Simulation summary

CuAgLaBaO$_4$ [P4mm, #99] / r2SCAN linear response, Monte Carlo / linear-response Néel temperature T$_N$: 222 K
MoCuK$_2$F$_6$ [P$\bar{3}$m1, #164] / r2SCANh / cell volume per atom: 15.8 A^3/atom
Al2(CN2)3 [C2/m] / GGA-PBE / magnetic moment: 0.00 μB per atom
LiSn [P2/m] / r²SCAN / calculated density: 5.07 g/cm3 / energy above the convex hull of competing phases: -20 meV atom⁻¹ / cohesive energy of the solid: 2.75 eV per atom / density of states at the Fermi energy: 0.26 per eV per atom
Ga$_4$Ni$_8$FeLa [I4/mcm, #140] / r²SCAN / largest local moment: 2.86 Bohr magnetons / J$_s$: 0.00 T / magnitude of the spin polarisation of the Fermi-level density of states: 0.0 % / energy by which FM order is favored over the best competing order: -63 meV per magnetic atom
Pd$_4$RbS$_2$ [Cmmm, #65] / r2SCAN+rVV10 / heat of formation: -0.51 eV per atom
V$_4$Cu$_3$NaO$_{12}$ [Im$\bar{3}$, #204], double counting: following, kelvin: 600 / PBEsol+DMFT at 600 K, paramagnetic / calculated paramagnetic-phase band gap from dynamical mean-field theory: 0.0 eV / DMFT quasiparticle mass enhancement m*/m$_b$: 2.9 / γ$_{DMFT}$ per f.u.: 89.1 mJ/(mol K²) / largest dynamically screened local magnetic moment along a single axis in the paramagnetic phase (DMFT): 0.6 Bohr magnetons / largest DMFT instantaneous local moment m$_{inst}$ along the spin quantisation axis: 1.54 Bohr magnetons
LuAgNa$_2$Cl$_6$ [P2$_1$/c, #14] / r²SCAN / heat of formation: -1.99 eV per atom
PtThGe [P6$_3$mc, #186] / HSE06 / heat of formation: -1.28 eV per atom
SiBPO$_6$ [P2$_1$2$_1$2$_1$, #19] / r²SCAN / heat of formation: -2.63 eV per atom
Ir$_2$S$_3$ [R$\bar{3}$c, #167] / r²SCAN / modulus of elasticity in shear: 97.6 GPa / modulus of elasticity: 248 GPa
ordered WTe$_{1.5}$S$_{0.5}$ [R3m, #160] / r2SCAN+rVV10 / heat of formation: -0.27 eV per atom
Ir$_3$Ta$_2$Hf$_3$ [P6$_3$/mcm, #193] / GGA-PBE / calculated density: 16.65 g/cm3 / energy above the convex hull of competing phases: 7 meV atom⁻¹ / cohesive energy of the solid: 7.92 eV per atom / density of states at the Fermi energy: 0.88 per eV per atom
Ta$_2$PbO$_6$ [P$\bar{3}$1m, #162] / HSE06 / calculated bandgap energy: 4.00 eV
Ni$_2$BaGe$_2$ [I4/mmm, #139] / r2SCAN+rVV10 / calculated density: 6.67 g/cm3 / energy above the convex hull of competing phases: 30 meV atom⁻¹ / cohesive energy of the solid: 4.53 eV per atom / density of states at the Fermi energy: 0.53 per eV per atom
Mg$_9$S$_8$F$_2$ [R$\bar{3}$m, #166] / GGA-PBE / calculated minimum vertical gap between the valence and conduction bands: 3.35 eV
VAg$_3$Se$_4$ [P$\bar{4}$3m, #215] / GGA-PBE / magnetic moment: 0.00 μB per atom
Mn$_2$CoCsO$_6$ [C2/m, #12] / r2SCAN+U / largest local moment: 2.67 Bohr magnetons / J$_s$: 0.47 T / energy by which FM order is favored over the best competing order: 0.0 meV per magnetic atom
Cu$_3$Ti$_4$Sc$_2$ [I4/mmm, #139] / GGA-PBE / calculated density: 5.19 g/cm3 / energy above the convex hull of competing phases: 56 meV atom⁻¹ / cohesive energy of the solid: 4.55 eV per atom / density of states at the Fermi energy: 0.96 per eV per atom
UHf2ZrN4 [R-3m] / r²SCAN (remark: the magnetic order is undecided) / magnetic moment: 0.26 μB per atom
Ni$_2$ScP$_2$ [I4/mmm, #139] / PBEsol with the coupling to phonons / Sommerfeld coefficient: 4.11 mJ/(mol K²)
FeCsP [P4/nmm, #129] / GGA-PBE / largest local moment: 0.15 Bohr magnetons / J$_s$: 0.02 T / magnitude of the spin polarisation of the Fermi-level density of states: 12 % / energy by which FM order is favored over the best competing order: 0.0 meV per magnetic atom
KBBr$_4$ [Pmn2$_1$, #31] / GGA-PBE / heat of formation: -0.95 eV per atom
cubic perovskite CoMgH$_3$ / r²SCAN / calculated density: 3.98 g/cm3 / energy above the convex hull of competing phases: 44 meV atom⁻¹ / cohesive energy of the solid: 2.90 eV per atom